DFT results

Within r²SCAN, Ta2Fe3Pt (space group P6_3/mmc) is found to have a Fe spin moment magnitude (with SOC) of 2.67 Bohr magnetons.
Rb3Y3SnS8 (space group R-3m) was studied in HSE, where its calculated VBM–CBM gap equals 1.64 eV.